Computed values

CaF2 (Fm-3m), interstitial Cr by r²SCAN (remark: a lower state may be missing) => m_loc(Cr), q = -3, PAW-sphere projection 3.70 μ_B, m_loc(Cr), q = -4, PAW-sphere projection 3.68 μ_B
HfN (Fm-3m), interstitial Br, Br takes a site of N and pushes that atom out, under 1 bar each of HBr and H2, if no compound forms by RPBE on rescaled r2SCAN geometries (remark: not checked against measurements; the small cell strains the interstitial, raising its energy) => log₁₀ ceq (dissolved Br atoms per host atom, T = 100 °C) -146.1, log₁₀ ceq (dissolved Br atoms per host atom, T = 400 °C) -83.2, log₁₀ ceq (dissolved Br atoms per host atom, T = 800 °C) -54.0
amorphous In₂O₃ network, reaction In-O + HBr → In-Br + H-O of one molecule with one In-O bond, a single bond of length 2.24 Å selected for low TS energy, target In bound to 5 O, departing O bound to 4 In at 97°, 101° and 135° from the bond by rev-vdW-DF2 on r2SCAN+rVV10 geometries (remark: the same calculation in r2SCAN+rVV10 missed its lab check on reaction energies; a learned potential made the glass; other bonds change too; the search is unsure in glasses with a metal; the molecule falls apart with no barrier) => ΔE_rxn (vs. free molecule + empty glass, negative = favourable) 1.10 eV
hydroxylated m-HfO₂(1̄11) with 2.3 terminal and 2.3 bridging OH per nm², reaction O-H* + GeI4 → O-GeI3* + HI (first ligand exchange), calculated in a cell of 1.31 square nanometers by r2SCAN+rVV10 (remark: not checked against measurements) => reactant Ead (negative for exothermic adsorption) -1.03 eV, final-state energy with the by-product desorbed, referenced to the isolated reactants -0.35 eV, ΔE_rxn (separated reactants → separated products, best site found) -0.60 eV, ΔE (separated reactants → adsorbed products, before desorption) -0.99 eV, ΔE for desorption of the volatile product 0.64 eV
Cu₂O (111) surface, no adsorbates, reaction Cu* + CF3COOH(g) → Cu(CF3COO)* + H* (on O) at a top Cu atom (originally bonded to 1 O), simulation cell with a 1.24 nm² cross-section parallel to the surface by r2SCAN+rVV10 (remark: not checked against measurements) => ligand uptake energy (negative = exothermic) -1.68 eV
interstitial O near the interface of amorphous Al2O3 on amorphous InGaZnO4, 5.0 Å into the amorphous Al2O3 from interface 2, bonded to 1 O at charge +2, bonded to 3 Al at charge -2 by HISS (remark: one site in one model; a metastable level in HSE06; its depth differs with its charge; the same calculation in HSE06 missed its lab check) => defect level (+1/0) above EV of a-InGaZnO₄ 1.29 eV
an extra W atom in organosilicate glass (SiCOH) with CH2 as a quarter of its bridges, charge +2, Fermi level at mid-gap, mean over cells' lowest sites by r2SCAN+rVV10 on r2SCAN geometries (remark: not checked against measurements; the glass is a bond-switching model) => E_sol (ref. bulk W) 7.58 eV, solution energy relative to a free tungsten atom -0.77 eV
amorphous oxide of Ga and Zn in the atomic ratio 1:5, Ga atom (bonded to 4 O at 1.83 to 1.86 Å) (the lower in coupling of 2 such), pristine, quenched model 4 by LAK on r2SCAN geometries (remark: such values missed their lab check; a learned potential made the glass) => NQCC C_Q for Ga-71 -16.8 MHz
bare Ru(0001), band of the rock of CH3 bonded to Si (mixed with the rock of CH3 bonded to Ru and Si; the higher in wavenumber of 2 such; one mode per cell) at the reacting site before the step SiMe3* → SiMe2* + Me* (earlier: SiMe3(NMe2) dissociates at its bond to NMe2), 1.0 nm² cell by r2SCAN+rVV10 (remark: not checked against measurements) => out-of-plane IR intensity per cell 0.1 km/mol
anatase TiO2 (I41/amd), N on O's site next to Y on Ti's site, charge -1, spin 1/2, about C2v symmetry, nucleus: O with 3 Ti at 1.84 to 2.01 Å, 3.91 Å from the atom with the most spin, mean of 2 alike by r2SCAN on HSE06 geometries (remark: this charge is never the stable one; in a test radical the isotropic part was over 25% off the all-electron value) => ¹⁷O isotropic hyperfine coupling constant 2.36 MHz, A_dip(¹⁷O) (A∥ = A_iso + 2A_dip) 0.17 MHz
α-cristobalite SiO2(101) with 4.9 NH2 per nm², Al atom (in AlCl2; bonded to 2 Cl, and to 2 N of the surface) of the adsorbed product of the step N-H* + AlCl3 → N-AlCl2* + HCl, coverage 0.61 per nm² by r2SCAN+rVV10 (remark: one of several forms of this termination; the surface is metastable, as it has a lower form; the product may have lower forms) => d_Al-Cl 2.14 Å, shortest Al–N_surf bond distance 1.81 Å, maximum Al–N bond distance to the substrate 1.99 Å, height relative to the topmost heavy atom of the surface before adsorption 0.8 Å
amorphous In-Ga-Zn oxide (In:Ga:Zn = 10:1:1), O atom (bonded to 2 In and 1 Ga; to 3 In and 1 Ga without the defect; 3.24 Å from the defect) at an O vacancy (charge 0; the missing O was bonded to 3 In; nearest metals In at 2.1 Å, In at 2.2 Å, In at 2.8 Å, In at 3.6 Å and In at 3.6 Å) by LAK on r2SCAN geometries (remark: such values missed their lab check; a learned potential made the glass; it may ionize in a larger cell; includes a lasting rearrangement of the glass) => C_Q(¹⁷O) 5.12 MHz
a-InGaZnO₄ terminated by OH at an areal density of 6.9 nm⁻², band of the O-H stretch of hydrogen-bonded OH bonded to Ga and In (one mode per cell) at the reacting site before the step O-H* + WF6 → O-WF5* + HF, cell covering 1.2 square nanometres by PBEsol (remark: not checked against measurements; one small patch, and a learned potential made the glass) => out-of-plane IR intensity per cell 8.9 km/mol
CH3 adsorbed on Al/Co-terminated CoAl(110) precovered with 6.6 Cl per nm², 0.91 nm² cell by rev-vdW-DF2 => Bader net charge Q_ads -0.49 e, change in work function due to adsorption -0.16 eV, highest harmonic wavenumber of the adsorbate 2993 cm⁻¹
wurtzite AlN (P63mc), O on N's site, net spin 1 μB at charge 0 and 0 μB at charge -1 by DD-r2SCAN (remark: one charge is never the lowest (negative U); one vibration describes it poorly; such barriers missed their lab check, and real ones can be far lower) => classical activation energy for electron capture at charge 0, from the CC diagram 0.10 eV, Marcus activation energy for electron capture by the defect in charge state 0 0.04 eV
missing oxygen atom with 2 added hydrogen atoms near the GaN(0001)/HfO₂ interface, 0.8 Å into amorphous HfO₂ from interface 1 (Ga face, (0001), of GaN) by r²SCAN (remark: one site in one model; includes a wider rearrangement of the stack; not checked against measurements) => binding energy (positive if bound) relative to 2 separate atoms of interstitial H 4.6 Å into the amorphous HfO2 (Fermi level at the CBM of GaN) 0.82 eV
gaseous Mo(NH3), name: amminemolybdenum by ωB97M-V//ωB97X-D3(BJ) (remark: not checked against measurements) => vertical detachment energy (VDE) of the anion as a loosely bound fragment complex 0.86 eV
the reaction Ru(C2H5)F4* → Ru(C2H4)F4* + H* on Al/Ru-terminated RuAl(110) by r2SCAN+rVV10//rev-vdW-DF2 (remark: the same calculation in rev-vdW-DF2 missed its lab check; the slab's lower magnetic state isn't used) => energy barrier for the surface reaction from the adsorbed initial state 1.14 eV
gaseous Mo((CH3)3CN)2Cl2 by ωB97X-D3(BJ) => molecular dipole moment 4.98 D
GaP (F-43m) at 6.25% C occupancy of the Ga site (1.5×10²¹ C atoms per cm³), periodically repeated neutral dopants, lattice constants fixed at the undoped r2SCAN values, no SOC by LAK on r2SCAN geometries (remark: not checked against measurements; one dopant per cell can't show mixed charge states) => number of free carriers per dopant atom in the host bands 0.00
elementary step Al(C₂H₅)₃* → Al(C₂H₅)₂* + C₂H₅* on NiAl(110) (Al/Ni termination) precovered with 1.2 N,N'-diisopropylacetamidinate per nm², 1.64 nm² cell, iPr-amd: N,N'-diisopropylacetamidinate by rev-vdW-DF2 (remark: this method missed its lab check on clean surfaces' barriers; the layer rearranges into a higher form than its reference, and a lower one may exist; an earlier saddle may be higher) => energy barrier for the surface reaction from the adsorbed initial state 0.37 eV
otherwise clean Ge(001)-2×1 with an in-plane strain of +1.5%, reaction PH2* → PH* + H* (decomposition of an adsorbed fragment; the group's H moves to a surface Ge atom that is two bonds from its site, and its P atom bonds to a surface Ge atom that is two bonds from its site) at the two atoms of one dimer (Ge-PH2 and Ge-H), cell cross-section 2.64 nm² parallel to the surface by transition-state theory on HSE06-D3(BJ)//r2SCAN+rVV10 (remark: r2SCAN+rVV10 missed its lab check on barriers; a state with two lone dangling bonds may have a lower, spin-polarized form; a structure isn't fully relaxed; its electronic state is in doubt; the path was followed in a higher electronic state) => log10 of the rate constant in s⁻¹ at 300 °C -1.1, log10 of the rate constant in s⁻¹ at 400 °C 1.0, log10 of the rate constant in s⁻¹ at 500 °C 2.5
reaction W((CH3)3CN)2(N(CH3)2)2(g) + 12 O2(g) → W(s) + 12 CO2(g) + 15 H2(g) + 2 N2(g) by optB88-vdW//rev-vdW-DF2 (remark: this method missed its lab check, putting depositions too far uphill) => ΔE_elec of reaction -41.37 eV, free energy of reaction, ΔGr, at 200 °C and a partial pressure of 1 bar for each gas -53.22 eV, free energy of reaction, ΔGr, at 300 °C and a partial pressure of 1 bar for each gas -55.12 eV, free energy of reaction, ΔGr, at 400 °C and a partial pressure of 1 bar for each gas -57.07 eV
rearranged variant of OH/a-Al₂O₃ after 0.9 Br-for-OH substitutions per nm², simulation cell with a 1.11 nm² cross-section parallel to the surface by rev-vdW-DF2//r2SCAN+rVV10 (remark: a rebuilt layer, which a real surface needn't reach; one patch of a glass that a learned potential made) => change in vacuum level on surface modification, aligned to the potential in the slab interior 0.67 eV